With PBEsol, we obtain for In4NP2As (P3m1) (on the lattice of In4NP2Sb) (remark: without LO-TO splitting) an ω_max(Γ) of 471 cm^-1. Calculations on Ti4GaGe (#123) with HSE06 (remark: doubtful: it includes the strain energy of another functional's geometry) yield a ΔHf of -0.46 eV per atom.